Computed values

SOGGA run on rhombohedral neodymium oxyfluoride, (11-20) slab, slab thickness = 3.9 Å (remark: doubtful: it includes the strain energy of another functional's geometry) finished: surface energy σ = 0.77 J m-2
OFR2 run on MgAl11N8As4 in P3m1, far pair finished: DOS near E_F (about ±0.4 eV) = 0.078 states/eV per atom
PBEsol run on SnGe5Te6 in Cm, In atom occupying a Ge lattice site (InGe) (site 4 of 5), 1 of 15 replaced finished: substitution energy E_sub = -0.13 eV
r²SCAN run on Sc2NS in P6_3/mmc, neutral N vacancy defect (VN), pure-element reservoirs, 32-atom supercell finished: ΔE_f = 4.89 eV